hydroxylated β-Ga₂O₃(010) with a terminal-OH coverage of 5.8 per nm² and a bridging-OH coverage of 5.8 per nm², reaction O-H* + GaBr3 → O-GaBr2* + HBr (first ligand exchange), slab model with a 1.37 nm² lateral cell | r2SCAN+rVV10 | zero-point correction to the adsorption energy before reaction: 0.02 eV | zero-point correction to the reaction energy (from the separated reactants to the separated products): -0.14 eV
2×2-reconstructed InN(0001) surface with N adatoms and H coverage, reaction GaCl3(g) + H* → GaCl2* + HCl(g) (exchange with a surface group; the molecule's Cl atom bonds to the surface group's H atom, and the rest of the molecule stays on the surface) at a surface N adatom, slab model with a 1.30 nm² lateral cell | r2SCAN+rVV10 | zero-point correction to the adsorption energy before reaction: 0.03 eV | zero-point correction to the reaction energy (from the separated reactants to the separated products): -0.12 eV
clean AlN(0001̄)-(2×2) surface with Al adatoms, reaction GeH4(g) → GeH3* + H* (dissociative adsorption; GeH3 goes to the Al adatom and H to the N rest atom) at an adatom and the nearest rest atom (bare Al and bare N), slab model with a 1.00 nm² lateral cell | r2SCAN+rVV10 | zero-point correction to the adsorption energy before reaction: 0.04 eV
(101) surface of α-cristobalite SiO₂ with 4.9 F/nm², ligand transfer F* + CCl4 → Cl* + CFCl3, which hands Cl to a top Si atom (originally bonded to 3 O and 1 F), periodic surface cell, 1.63 nm² in area | r2SCAN+rVV10 | zero-point correction to the adsorption energy before reaction: 0.01 eV | zero-point correction to the reaction energy (from the separated reactants to the separated products): 0.01 eV
LiF(100) surface, ligand transfer F* + HBr → Br* + HF, which hands Br to a top Li atom (originally bonded to 5 F), periodic surface cell, 1.18 nm² in area | r2SCAN+rVV10 | zero-point correction to the adsorption energy before reaction: 0.04 eV | zero-point correction to the reaction energy (from the separated reactants to the separated products): 0.05 eV
GaF3(01-12) at its sixfold site, ligand transfer F* + SiCl2(CH3)2 → Cl* + SiFCl(CH3)2, which hands Cl to a top Ga atom (originally bonded to 6 F), 2.01 nm² cell | r2SCAN+rVV10 | zero-point correction to the adsorption energy before reaction: 0.04 eV | zero-point correction to the reaction energy (from the separated reactants to the separated products): 0.00 eV
hydroxylated α-Al₂O₃(0001) with 5.1 terminal and 5.1 bridging OH per nm², reaction O-H* + ZrCl4 → O-ZrCl3* + HCl (first ligand exchange), simulation box cross-sectional area: 1.37 nm2 | r2SCAN+rVV10 (remark: includes a rearrangement of the surface; other bonds change too) | zero-point correction to the adsorption energy before reaction: 0.04 eV
otherwise H-covered Ge(001) with a (2×1) reconstruction, reaction SiH3CH3(g) → SiH3* + CH3* (dissociative adsorption; SiH3 goes to the Sn atom and CH3 to the Ge atom) at the two atoms of one dimer (bare Ge and bare Sn), slab model with a 2.56 nm² lateral cell | r2SCAN+rVV10 | zero-point correction to the adsorption energy before reaction: 0.02 eV
Si₀.₅Ge₀.₅(100)-(2×1) with its dimer atoms each bearing one Cl, etch step (*Ge)(*Si)GeCl2 + Cl(g) → (*Si)GeCl3 + *Ge• (Cl• breaking the Ge-Ge back bond; once the site has reacted with 1 Cl2), at a site where one Ge atom starts bonded to Cl at 2.18, Cl at 2.27, Si at 2.44, Ge at 2.53 Å, 1.22 nm² cell | r2SCAN+rVV10 (remark: includes the strain of a crowded layer; one random arrangement of the alloy; without the halogen atom's spin-orbit coupling) | zero-point correction to the adsorption energy before reaction: 0.01 eV | zero-point correction to the reaction energy (from the separated reactants to the product): 0.04 eV
Ge(111) with one H bonded to every outermost Ge atom, etch step (*Ge)2GeI2 + I2(g) → (*Ge)GeI3 + *GeI (I2 breaking the Ge-Ge back bond; once the site has reacted with 1 HI), periodic surface cell, 1.25 nm² in area | r2SCAN+rVV10 | zero-point correction to the adsorption energy before reaction: 0.01 eV
H-terminated Si(100)-(2×1) (one H per dimer atom), etch step (*Si)2(*SiH)SiH + HCl(g) → (*Si)(*SiH)SiHCl + *SiH (HCl breaking the Si-Si back bond; doped with P; P in place of a subsurface Si, two bonds from the site), simulation box with 1.18 nm² in-plane area | r2SCAN+rVV10 (remark: a state is metallic, and so sensitive to the k-mesh) | zero-point correction to the adsorption energy before reaction: 0.03 eV
clean GaAs(110) surface under −3.0% in-plane strain, reaction Ga(CH3)3(g) → Ga(CH3)2* + CH3* (dissociative adsorption; Ga(CH3)2 goes to the As atom and CH3 to the Ga atom) at two bonded surface atoms (bare Ga and bare As), slab model with a 1.27 nm² lateral cell | r2SCAN+rVV10 | zero-point correction to the adsorption energy before reaction: 0.05 eV | zero-point correction to the reaction energy (from the separated reactants to the product): 0.06 eV
otherwise hydrogen-covered GaN(0001) surface, reaction H2O(g) + Cl* → OH* + HCl(g) (exchange with a surface group; the molecule's H atom bonds to the surface group's Cl atom, and the rest of the molecule stays on the surface) at a surface Ga atom, 0.75 ML H coverage, H on an adjacent Ga, 1.05 nm² surface cell | r2SCAN+rVV10 | zero-point correction to the adsorption energy before reaction: 0.11 eV | zero-point correction to the reaction energy (from the separated reactants to the separated products): -0.07 eV
β-Si3N4(0001) with 6.0 OH and 6.0 NH per nm², etch step (*N)2SiF2 + HF(g) → (*N)SiF3 + *NH (HF breaking the Si-N back bond; once the site has reacted with 1 HF; the site also has a dative bond to *NH2), 1.50 nm² cell | r2SCAN+rVV10 (remark: the surface is metastable, as it has a lower form) | zero-point correction to the adsorption energy before reaction: 0.08 eV | zero-point correction to the reaction energy (from the separated reactants to the product): 0.13 eV
bare Al(111), reaction Ni(CO)4 → Ni(CO)3* + CO* (dissociative adsorption), 1.10 nm² cell | r2SCAN+rVV10 | zero-point correction to the adsorption energy before reaction: -0.03 eV | zero-point correction to the reaction energy (from the separated reactants to the product): -0.05 eV
OH-terminated amorphous Ta₂O₅ (4.7 OH nm⁻²), etch step *Ta + *OH + HI(g) → *Ta-I + H2O(g) (HI turning OH into H2O), one Ta whose initial Ta–O distances are 1.86, 1.90, 1.93, 1.97, 2.16, 2.17 Å, in a 1.27 nm² cell | r2SCAN+rVV10 (remark: one patch of a glass that a learned potential made; the surface is metastable, as it has a lower form) | zero-point correction to the adsorption energy before reaction: 0.03 eV | zero-point correction to the reaction energy (from the separated reactants to the separated products): 0.08 eV